Simulation summary

amorphous InGaZnO4 (cooled at 3 K/ps), In atom (neighbours O at 2.05, 2.08, 2.16, 2.19 and 2.29 Å; nearest metal In at 3.14 Å; 4.93 Å from the defect) at an O vacancy (charge +1; the missing O was bonded to 1 In, 1 Ga and 2 Zn; nearest metals Ga at 1.8 Å, Zn at 1.9 Å, In at 2.5 Å, Zn at 2.8 Å and Ga at 3.6 Å) by LAK on r2SCAN geometries (remark: a learned potential made the glass; it may ionize in a larger cell; this form is never the stable one in HSE06) → atomic s spin population ρs in the PAW sphere 0.006 electrons, p-projected spin density integrated over the atomic PAW sphere 0.003 electrons, local d spin magnetization in the PAW sphere 0.000 electrons